Calculations on Fe5MnPt6 [Cmmm] with PET-OMat-S (machine-learned potential) (remark: without LO-TO splitting) yield a top optical phonon of 246 cm⁻¹. With SG4, we obtain for Ga2In5N7 [R3m] (remark: without LO-TO splitting) a top optical phonon of 658 cm⁻¹. Calculations on C16H30Si2 [P-1] (at 1.5 GPa) with r2SCAN+D3(BJ) (remark: without LO-TO splitting) yield a top optical phonon of 3149 cm⁻¹. With r2SCAN, we obtain for B2 AgSc (remark: without LO-TO splitting) a top optical phonon of 165 cm⁻¹. With PET-OMat-S (machine-learned potential), we obtain for Ba2SnTe3 [P-3m1] (remark: without LO-TO splitting) a top optical phonon of 119 cm⁻¹. Calculations on CMn2Si2Zr2 [I4/mmm] with r2SCAN (remark: doubtful; without LO-TO splitting) yield a top optical phonon of 699 cm⁻¹. With PET-MAD-S 1.6 (machine-learned potential), we obtain for CdZnSSe [R3m] (remark: without LO-TO splitting) a top optical phonon of 299 cm⁻¹. Calculations on Ag2SnSTe2 [P3m1] with PBEsol (remark: without LO-TO splitting) yield a top optical phonon of 196 cm⁻¹. With PBEsol, we obtain for Pt2AuTe6 [P-31m] (remark: without LO-TO splitting) a top optical phonon of 164 cm⁻¹. With MACE-MPA-0 (machine-learned potential), we obtain for InScB2N4 [P3m1] (remark: without LO-TO splitting) a top optical phonon of 1105 cm⁻¹. With PET-OMAD-S (machine-learned potential), we obtain for In4PS4Sb3 [Cm] (remark: without LO-TO splitting) a top optical phonon of 308 cm⁻¹. Calculations on AgGdS2 [R-3m] with MACE-MPA-0 (machine-learned potential) (remark: without LO-TO splitting) yield a top optical phonon of 256 cm⁻¹. With MACE-MPA-0 (machine-learned potential), we obtain for Al2CoCu [Imm2] (remark: without LO-TO splitting) a top optical phonon of 348 cm⁻¹. With MACE-MPA-0 (machine-learned potential), we obtain for Li6TiY2 [P6/mmm] (remark: without LO-TO splitting) a top optical phonon of 397 cm⁻¹. Calculations on AsBa4O8Y [Cmmm] with SevenNet-0 (machine-learned potential) (remark: without LO-TO splitting) yield a top optical phonon of 667 cm⁻¹. With r2SCAN+D3(BJ), we obtain for C12H4F4Cl2O2 [P-1] (at 3 GPa) (remark: without LO-TO splitting) a top optical phonon of 3239 cm⁻¹.